First-principles data

crystal & symmetry & theory & remark & result \\
\hline
TiNbO4 & I-4m2, tetragonal & r2SCAN & - & spin polarization near EF 79.22 %; maximum spin magnetic moment on a single atom 0.503 Bohr magnetons \\
La6InGa2 & P-62m, hexagonal & PET-OMat-S (machine-learned potential) & - & Voigt–Reuss–Hill shear modulus 15.82 GPa; Young's modulus E in the Hill approximation 41.82 GPa; elastic stiffness coefficient c11 59.16 GPa; elastic stiffness coefficient c12 32.38 GPa; elastic stiffness coefficient c13 27.63 GPa; elastic stiffness coefficient c33 58.18 GPa \\
B2SbAs & P-4m2, tetragonal & DD-r2SCANH & - & theoretical minimum direct band gap 1.135 eV \\
Y6Si2PTe3 & C2/m, monoclinic & SOGGA & - & DOS within ~0.4 eV of EF 0.255 states/eV per atom \\
RbHgTlCl6 & P312 & r2SCAN & - & elastic stiffness coefficient c33 12.57 GPa; elastic stiffness coefficient c44 6.34 GPa; Hill-averaged Poisson ratio 0.374; polycrystalline longitudinal sound velocity 2.289 km/s; polycrystalline transverse sound velocity 1.028 km/s; θD from the mean sound velocity 107.8 K \\
CuIrNiAl & Pmmm, orthorhombic & WC & - & DOS within ~0.2 eV of EF 0.429 states/eV per atom; Fermi velocity averaged over the Fermi surface 3.783 10⁵ m/s \\
Y4AgAuZn2 & Pmm2, orthorhombic & MACE-MPA-0 (machine-learned potential) & without LO-TO splitting & maximum zone-center phonon frequency (no LO-TO splitting) 143 cm-1 \\
Co2Ni12CuAg & Cmmm, orthorhombic & r2SCAN & - & mass per unit volume 9.313 g/cm³; mean nearest-neighbor separation 2.444 angstrom; a-axis lattice constant 6.971 angstrom; unit-cell parameter b 10.05 angstrom; unit cell dimension c 5.056 angstrom; mean bond length between the Co site and its 12 nearest neighbours 2.506 angstrom \\